At the DFT (r2SCAN) level, ScYS<sub>3</sub> [Pnma] shows an effective LO phonon energy ħω_LO of 42 meV. At the DFT (r2SCAN) level, ZnMgS<sub>2</sub> [Pmc2<sub>1</sub>] shows an effective LO phonon energy ħω_LO of 47 meV. At the DFT (r2SCAN) level, IrSbTe [P2<sub>1</sub>3] shows an effective LO phonon energy ħω_LO of 24 meV. According to DFT (r2SCAN), antifluorite SnCa<sub>2</sub> has an effective LO phonon energy ħω_LO of 23 meV. According to DFT (r2SCAN), Ti<sub>2</sub>Y<sub>2</sub>O<sub>5</sub>S<sub>2</sub> [I4/mmm] has an effective LO phonon energy ħω_LO of 71 meV. At the DFT (r2SCAN) level, ZrHf<sub>3</sub>O<sub>8</sub> [P-1] shows an effective LO phonon energy ħω_LO of 81 meV. At the r2SCAN+rVV10 and r2SCAN level, Ga2TeS4 [I4/m] shows an effective LO phonon energy ħω_LO of 32 meV. At the r2SCAN+rVV10 and r2SCAN level, SnAg<sub>2</sub>SrSe<sub>2</sub>S<sub>2</sub> [C2] shows an effective LO phonon energy ħω_LO of 19 meV.